Crystal, Space group, Case, Theory, Remark, Energy of substitution [eV]
GeSi5, Amm2, "carbon on the germanium site (C_Ge), 1 of 12 replaced", LDA, doubtful: it includes the strain energy of another functional's geometry, 1.48
BSi2P, I-42d, "gallium on the boron site (Ga_B), 1 of 10 replaced", GGA-PBEsol, -, 1.26
MgAg2GaF7, Imma, "Br substituting for F (next to 1 Ga), 1 in 28", HSE06, -, 2.18
In2CdS2Se2, C2, "aluminum on the indium site (Al_In) (site 1 of 2), 1 of 10 replaced", PET-OMat-S (machine-learned potential), -, -1.02
LaAcRb2S4, P2/m, "chlorine on the sulfur site (Cl_S) (next to 2 Ac, 1 La and 3 Rb), 1 of 16 replaced", HSE06, doubtful: it includes the strain energy of another functional's geometry, 0.75
HgRbSbSe3, P2_1/c, "aluminum on the mercury site (Al_Hg), 1 of 4 replaced", r²SCAN, "doubtful: the k-mesh, or the interpolation on it, may be too coarse", -1.06
GaPtGe, F-43m, "copper on the platinum site (Cu_Pt), 1 of 8 replaced", BEEF-vdW, -, 1.40
InGa3Al2N6, P31m, "P substituting for N (next to 1 Al and 3 Ga), 1 in 18", r²SCAN, -, 2.30
InAs, -, "zirconium on the indium site (Zr_In), 1 of 27 replaced", r²SCAN, doubtful, 0.02
ZnSrO2, P3_121, "phosphorus on the oxygen site (P_O), 1 of 18 replaced", vdW-DF2, doubtful: it includes the strain energy of another functional's geometry, 5.01
W3TaS5Se3, Pm, "molybdenum on the tungsten site (Mo_W) (next to 2 S and 4 Se), 1 of 6 replaced", r2SCAN+SOC, doubtful: it includes the strain energy of another functional's geometry, -0.40
beta-ZnP2, -, "gold on the zinc site (Au_Zn) (site 2 of 2), 1 of 16 replaced", HSE06, doubtful, 1.36